DFT results

Q: What does r²SCAN on r²SCAN+rVV10 geometries give for a C atom (bonded to H, 2 C and Ir; one of 5 alike) of intact adsorbed (1,5-cyclooctadiene)(ethylcyclopentadienyl)iridium on pristine Ir(111) (coverage 0.63 per nm²) (remark: partly dissociated, with a bond stretched by over 18%)?
A: The ground-state partial charge on C from Bader analysis is -0.15 e, the Bader charge on core-ionised C, counting the hole's positive charge is -1.16 e, the change in adsorbate Bader electron population from the ground state to the core-hole state (overestimates electron transfer) is 0.78 and the CLS_max − CLS_min for C 1s over like atoms (initial state) is 0.46 eV.

Q: What does r²SCAN on r²SCAN+rVV10 geometries give for a C atom (in C12H33HfN4; bonded to 3 H and N; C-N 1.47 Å) of reacted Hf(NEtMe)4 (turned into C12H33HfN4 (with H from the slab, on Hf and O)) on (-111)-oriented monoclinic HfO$_{2}$ with a hydroxylated surface holding 2.3 terminal OH, 2.3 bridged OH and 2.3 H$_{2}$O per square nanometre (coverage 0.76 per nm²) (remark: other products may be lower)?
A: The ground-state partial charge on C from Bader analysis is 0.31 e, the Bader charge on core-ionised C, counting the hole's positive charge is -0.79 e and the change in adsorbate Bader electron population from the ground state to the core-hole state (overestimates electron transfer) is 0.09.

Task: estimate the r²SCAN on r²SCAN+rVV10 geometries result for a C atom (bonded to 2 H, and to Cl and Si of the surface) of intact adsorbed CH2 on Si(100)-(2×1):Cl with Cl–Si–Si–Cl dimers (coverage 0.85 per nm²) (remark: at best metastable, as a reacted form is lower; less sure, as electrons probably drifted into a level that the hole pulls down).
Answer: Bader charge on core-ionised C, counting the hole's positive charge -1.08 e and change in adsorbate Bader electron population from the ground state to the core-hole state (overestimates electron transfer) 0.77

Task: estimate the r²SCAN on r²SCAN+rVV10 geometries result for a C atom (in C4O4W; bonded to O and W, and to 3 Ta of the surface; C-O 1.43 Å, C-W 2.15 Å, C-surface Ta 2.21 to 2.45 Å) of the adsorbed product of the step W(CO)5* → W(CO)4* + CO* (earlier: W(CO)6 dissociates at its bond to CO) on pristine Ta(110) (coverage 0.81 per nm²) (remark: the product may have lower forms).
Answer: ground-state partial charge on C from Bader analysis -0.58 e, Bader charge on core-ionised C, counting the hole's positive charge -0.89 e and change in adsorbate Bader electron population from the ground state to the core-hole state (overestimates electron transfer) 0.96

Task: estimate the r²SCAN on r²SCAN+rVV10 geometries result for a C atom (in C2H8AlN2; bonded to 3 H and C) of the adsorbed product of the step N-AlEt2* + N2H4 → N-AlEt(NHNH2)* + C2H6 (earlier: AlEt3 monomer binds at N-H and loses Et as C2H6) on (10-10)-oriented AlN whose outermost Al atoms each carry one NH$_{2}$ and whose outermost N atoms each carry one H (coverage 1.08 per nm²) (remark: the product may have lower forms).
Answer: ground-state partial charge on C from Bader analysis 0.07 e, Bader charge on core-ionised C, counting the hole's positive charge -1.07 e and change in adsorbate Bader electron population from the ground state to the core-hole state (overestimates electron transfer) 0.11

Task: estimate the r²SCAN result for copper at the silicon position in 4H-silicon carbide (4H polytype, charge -3, on the Si site with 4 C at 1.89 to 1.90 Å, atom: C with 3 Si at 1.80 Å and 1 Cu at 2.04 Å, 2.0 Å from the defect).
Answer: ground-state q$_{Bader}$(C) -2.64 e and Δq$_{Bader}$(C) relative to the pristine bulk 0.13 e

Q: What does r²SCAN give for C trapped at a vacancy of B in ZrB2 [P6/mmm] (C next to 3 B)?
A: The QTAIM atomic charge q(C) is -2.03 e and the Bader atomic volume of carbon is 11.8 Å3.

Q: What does r²SCAN on r²SCAN+rVV10 geometries give for a C atom (in C8H20N2Si; bonded to N and 3 C; C-N 1.47 Å, C-C 1.53 Å) of reacted SiH2(NHtBu)2 (split into C8H20N2Si (on O and Ru) and 2 × H (on Ru)) on (2×2)-O_hcp/Ru(0001) at θ_O = 0.25 (coverage 0.57 per nm²) (remark: other products may be lower)?
A: The ground-state partial charge on C from Bader analysis is 0.46 e, the Bader charge on core-ionised C, counting the hole's positive charge is -0.67 e and the change in adsorbate Bader electron population from the ground state to the core-hole state (overestimates electron transfer) is 0.36.

Task: estimate the r²SCAN on r²SCAN+rVV10 geometries result for a C atom (in C4H10Ga; bonded to 3 H and C; one of 2 alike) of reacted GaEt3 (split into C4H10ClGa (with Cl from the slab, on Cl) and C2H5 (on Ge)) on Si$_{0.5}$Ge$_{0.5}$(100)-(2×1) with the dangling bond of every dimer atom saturated by one Cl (coverage 0.82 per nm²) (remark: one random arrangement of the alloy; other products may be lower).
Answer: ground-state partial charge on C from Bader analysis 0.00 e, Bader charge on core-ionised C, counting the hole's positive charge -1.08 e and change in adsorbate Bader electron population from the ground state to the core-hole state (overestimates electron transfer) 0.15

Task: estimate the r²SCAN on r²SCAN+rVV10 geometries result for a C atom (in a molecule with no bond to the surface; bonded to 4 C; one of 2 alike) of intact adsorbed 2,2,6,6-tetramethyl-3,5-heptanedione (enol) on α-cristobalite SiO2(101) with 2.4 OSiMe3 and 2.4 OH per nm² (coverage 0.61 per nm²) (remark: one of several forms of this termination).
Answer: ground-state partial charge on C from Bader analysis 0.07 e, Bader charge on core-ionised C, counting the hole's positive charge -0.99 e, change in adsorbate Bader electron population from the ground state to the core-hole state (overestimates electron transfer) 0.06 and CLS_max − CLS_min for C 1s over like atoms (initial state) 0.32 eV

Q: What does r²SCAN on r²SCAN+rVV10 geometries give for a C atom (bonded to H and 2 C; one of 3 alike) of intact adsorbed pyridine on (111)-oriented bixbyite In$_{2}$O$_{3}$ with a bare surface (coverage 0.56 per nm²)?
A: The ground-state partial charge on C from Bader analysis is 0.08 e, the Bader charge on core-ionised C, counting the hole's positive charge is -1.26 e, the change in adsorbate Bader electron population from the ground state to the core-hole state (overestimates electron transfer) is 0.22 and the CLS_max − CLS_min for C 1s over like atoms (initial state) is 0.35 eV.

Q: What does r²SCAN on r²SCAN+rVV10 geometries give for a C atom (bonded to 2 C and N) of intact adsorbed aniline on bare anatase TiO2(101) (coverage 0.86 per nm²)?
A: The ground-state partial charge on C from Bader analysis is 0.33 e, the Bader charge on core-ionised C, counting the hole's positive charge is -0.86 e and the change in adsorbate Bader electron population from the ground state to the core-hole state (overestimates electron transfer) is 0.12.

Q: What does r²SCAN on r²SCAN+rVV10 geometries give for a C atom (bonded to H, 2 C and Ni; one of 2 alike) of intact adsorbed NiCp2 on bare RuAl(110) surface (coverage 1.00 per nm²) (remark: partly dissociated, with a bond stretched by over 18%)?
A: The ground-state partial charge on C from Bader analysis is -0.14 e.

Task: estimate the r²SCAN on r²SCAN+rVV10 geometries result for a C atom (in C11H20O2; bonded to 4 C; C-C 1.52 to 1.54 Å) of reacted 2,2,6,6-tetramethyl-3,5-heptanedione (enol) (inserted into a surface Si-N bond) on amorphous Si3N4 with 4.3 NH2 and 4.3 NH per nm² (coverage 0.43 per nm²) (remark: one small patch, and a learned potential made the glass; the surface is metastable, as it has a lower form; other products may be lower).
Answer: ground-state partial charge on C from Bader analysis 0.12 e, Bader charge on core-ionised C, counting the hole's positive charge -0.99 e and change in adsorbate Bader electron population from the ground state to the core-hole state (overestimates electron transfer) 0.11

Task: estimate the r²SCAN on r²SCAN+rVV10 geometries result for a C atom (bonded to 3 H and Si; one of 2 alike) of intact adsorbed SiMe2(NMe2)2 on pristine Pt(111) (coverage 0.94 per nm²).
Answer: ground-state partial charge on C from Bader analysis -0.82 e, Bader charge on core-ionised C, counting the hole's positive charge -1.46 e, change in adsorbate Bader electron population from the ground state to the core-hole state (overestimates electron transfer) 0.44 and CLS_max − CLS_min for C 1s over like atoms (initial state) 0.30 eV

Task: estimate the r²SCAN on r²SCAN+rVV10 geometries result for a C atom (in C6H18N3Zr; bonded to 3 H and N; one of 6 alike) of the adsorbed product of the step O-H* + Zr(NMe2)4 → O-Zr(NMe2)3* + HNMe2 on hydroxylated h-La$_{2}$O$_{3}$(0001) with 10.0 OH nm⁻² (coverage 0.83 per nm²) (remark: one of several forms of this termination; the surface is metastable, as it has a lower form; the product may have lower forms; a little less sure, as it converged slowly).
Answer: Bader charge on core-ionised C, counting the hole's positive charge -0.77 e and change in adsorbate Bader electron population from the ground state to the core-hole state (overestimates electron transfer) 0.12

Task: estimate the r²SCAN on r²SCAN+rVV10 geometries result for a C atom (bonded to 3 H and C; 2.9 Å above the adsorbate-free surface's top heavy atom; one of 2 alike) of intact adsorbed AlEt3 on bare GaAs(110) surface (coverage 0.74 per nm²) (remark: partly dissociated, with a bond stretched by over 18%).
Answer: ground-state partial charge on C from Bader analysis 0.09 e, Bader charge on core-ionised C, counting the hole's positive charge -1.06 e, change in adsorbate Bader electron population from the ground state to the core-hole state (overestimates electron transfer) 0.14 and CLS_max − CLS_min for C 1s over like atoms (initial state) 0.11 eV

Q: What does r²SCAN on r²SCAN+rVV10 geometries give for a C atom (in C4H10AlO2; bonded to H, O and 2 C) of the adsorbed product of the step O-AlMe(OiPr)* + H2O2 → O-Al(OMe)(OiPr)* + H2O (earlier: AlMe2(OiPr) monomer binds at O-H and loses Me as CH4) on hydroxylated α-Al$_{2}$O$_{3}$(0001) (15.3 bridging OH/nm²) (coverage 0.73 per nm²) (remark: the product may have lower forms)?
A: The ground-state partial charge on C from Bader analysis is 0.60 e, the Bader charge on core-ionised C, counting the hole's positive charge is -0.54 e and the change in adsorbate Bader electron population from the ground state to the core-hole state (overestimates electron transfer) is 0.09.

Q: What does r²SCAN give for an extra C atom in amorphous WN (in one cell, at the highest saddle of the easiest endless path, with nearby atoms N 1.37, W 2.01, W 2.02, W 2.32 Å away) (remark: a learned potential made the glass)?
A: The Bader charge Q$_{B}$ of carbon is -0.35 e, the approximate partial molar volume of carbon (per atom) is 9.5 Å3 and the displacement of the most displaced host atom (N) is 0.57 angstrom.

Q: What does r²SCAN on r²SCAN+rVV10 geometries give for a C atom (bonded to 3 H and Si; one of 3 alike) of intact adsorbed SiMe3(NMe2) on bare InP(110) (coverage 0.68 per nm²)?
A: The ground-state partial charge on C from Bader analysis is -0.73 e, the Bader charge on core-ionised C, counting the hole's positive charge is -1.43 e, the change in adsorbate Bader electron population from the ground state to the core-hole state (overestimates electron transfer) is 0.12 and the CLS_max − CLS_min for C 1s over like atoms (initial state) is 0.21 eV.

Q: What does r²SCAN on r²SCAN+rVV10 geometries give for a C atom (in CH3; bonded to 3 H, and to 3 Ta of the surface) of reacted SiMe3Cl (split into C2H6Si (on Ta), CH3 (on Ta) and Cl (on Ta)) on bare θ-TaN(0001), ending in Ta (coverage 1.12 per nm²) (remark: the surface is metastable, as it has a lower form; other products may be lower)?
A: The ground-state partial charge on C from Bader analysis is -0.75 e, the Bader charge on core-ionised C, counting the hole's positive charge is -1.34 e and the change in adsorbate Bader electron population from the ground state to the core-hole state (overestimates electron transfer) is 0.66.

Q: What does r²SCAN on r²SCAN+rVV10 geometries give for a C atom (in C2H3O2; bonded to 3 H and C) of reacted acetic acid (split into C2H3O2 (on Ta) and H (on O)) on amorphous Ta$_{2}$O$_{5}$ with a surface OH density of 4.7 nm⁻² (coverage 0.79 per nm²) (remark: one small patch, and a learned potential made the glass; the surface is metastable, as it has a lower form; other products may be lower)?
A: The ground-state partial charge on C from Bader analysis is -0.04 e, the Bader charge on core-ionised C, counting the hole's positive charge is -1.11 e and the change in adsorbate Bader electron population from the ground state to the core-hole state (overestimates electron transfer) is 0.14.

Q: What does r²SCAN on r²SCAN+rVV10 geometries give for a C atom (in C2H3O2, which has no bond to the surface; bonded to 2 O and C) of reacted acetic acid (split into C2H3O2 (with no bond to the surface) and H (on N)) on GaN(0001), with NH2 on three in four of the top Ga atoms and NH3 on the rest (coverage 0.95 per nm²) (remark: the slab has an unscreened polarization field; other products may be lower)?
A: The ground-state partial charge on C from Bader analysis is 1.68 e, the Bader charge on core-ionised C, counting the hole's positive charge is 0.46 e and the change in adsorbate Bader electron population from the ground state to the core-hole state (overestimates electron transfer) is 0.14.

Task: estimate the r²SCAN on r²SCAN+rVV10 geometries result for a C atom (bonded to N and 3 C; C-N 1.47 Å, C-C 1.53 Å) of intact adsorbed SiH2(NHtBu)2 on amorphous InGaZnO$_{4}$ with a surface OH density of 6.9 nm⁻² (coverage 0.43 per nm²) (remark: one small patch, and a learned potential made the glass; the surface is metastable, as it has a lower form; a bond of the surface opens).
Answer: ground-state partial charge on C from Bader analysis 0.45 e, Bader charge on core-ionised C, counting the hole's positive charge -0.69 e and change in adsorbate Bader electron population from the ground state to the core-hole state (overestimates electron transfer) 0.11

Task: estimate the r²SCAN on r²SCAN+rVV10 geometries result for a C atom (in CH3; bonded to 3 H, and to C of the surface) of reacted AlMe2Cl (split into CH2AlCl (on C), CH3 (on C) and H (on C)) on bare diamond(100), with symmetric dimers (2×1) (coverage 0.99 per nm²) (remark: other products may be lower).
Answer: ground-state partial charge on C from Bader analysis -0.05 e, Bader charge on core-ionised C, counting the hole's positive charge -1.15 e and change in adsorbate Bader electron population from the ground state to the core-hole state (overestimates electron transfer) 0.63

Task: estimate the r²SCAN on r²SCAN+rVV10 geometries result for a C atom (bonded to H and 2 C; one of 4 alike) of adsorbed MgCp2 (with a ligand detached from its metal) on bare NiAl(110) surface (coverage 1.08 per nm²) (remark: partly dissociated, with a bond stretched by over 18%).
Answer: ground-state partial charge on C from Bader analysis -0.20 e, Bader charge on core-ionised C, counting the hole's positive charge -1.31 e, change in adsorbate Bader electron population from the ground state to the core-hole state (overestimates electron transfer) 0.60 and CLS_max − CLS_min for C 1s over like atoms (initial state) 0.20 eV

Task: estimate the r²SCAN on r²SCAN+rVV10 geometries result for a C atom (bonded to N and 3 C; one of 2 alike) of intact adsorbed W(NtBu)2(NMe2)2 on bare MgO(100) (coverage 0.57 per nm²).
Answer: ground-state partial charge on C from Bader analysis 0.48 e, Bader charge on core-ionised C, counting the hole's positive charge -0.65 e and change in adsorbate Bader electron population from the ground state to the core-hole state (overestimates electron transfer) 0.15

Task: estimate the r²SCAN on r²SCAN+rVV10 geometries result for a C atom (in C2H6N; bonded to 3 H and N; one of 2 alike) of the adsorbed product of the step ZrCp(NMe2)3 → Zr(C5H5)(NMe2)2* + NMe2* on ZnO(10-10) (wurtzite, clean surface) (coverage 0.75 per nm²) (remark: the product may have lower forms).
Answer: ground-state partial charge on C from Bader analysis 0.32 e, Bader charge on core-ionised C, counting the hole's positive charge -0.78 e and change in adsorbate Bader electron population from the ground state to the core-hole state (overestimates electron transfer) 0.21

Q: What does r²SCAN on r²SCAN+rVV10 geometries give for a C atom (in C5H7O2; bonded to O and 2 C, and to Rh of the surface; one of 2 alike) of the adsorbed product of the step Cu(acac)2 → Cu(acac)* + acac* on pristine Rh(111) (coverage 1.01 per nm²) (remark: the product may have lower forms)?
A: The ground-state partial charge on C from Bader analysis is 0.50 e, the Bader charge on core-ionised C, counting the hole's positive charge is -0.49 e, the change in adsorbate Bader electron population from the ground state to the core-hole state (overestimates electron transfer) is 0.99 and the CLS_max − CLS_min for C 1s over like atoms (initial state) is 0.34 eV.

Q: What does r²SCAN on r²SCAN+rVV10 geometries give for a C atom (in C4H10AlO; bonded to 3 H and Al) of reacted AlMe2(OiPr) (split into C4H10AlO (on Cu and O) and CH3 (on O)) on bare Cu$_{2}$O(111) surface (coverage 0.81 per nm²) (remark: another termination may be more stable; the surface is metastable, as it has a lower form; includes a rearrangement of the slab; other products may be lower)?
A: The ground-state partial charge on C from Bader analysis is -0.70 e, the Bader charge on core-ionised C, counting the hole's positive charge is -1.38 e and the change in adsorbate Bader electron population from the ground state to the core-hole state (overestimates electron transfer) is 0.11.

Q: What does r²SCAN on r²SCAN+rVV10 geometries give for a C atom (bonded to 2 H, N and C; one of 2 alike) of intact adsorbed trimethyl(pyrrolidino)silane on pristine W(110) (coverage 0.88 per nm²)?
A: The ground-state partial charge on C from Bader analysis is 0.30 e, the Bader charge on core-ionised C, counting the hole's positive charge is -0.77 e and the change in adsorbate Bader electron population from the ground state to the core-hole state (overestimates electron transfer) is 0.46.

Q: What does r²SCAN on r²SCAN+rVV10 geometries give for a C atom (bonded to 3 H and C) of intact adsorbed BuSH on bare Ge(100) slab with p(2×2) dimer buckling (coverage 0.78 per nm²)?
A: The ground-state partial charge on C from Bader analysis is -0.01 e, the Bader charge on core-ionised C, counting the hole's positive charge is -1.15 e and the change in adsorbate Bader electron population from the ground state to the core-hole state (overestimates electron transfer) is 0.12.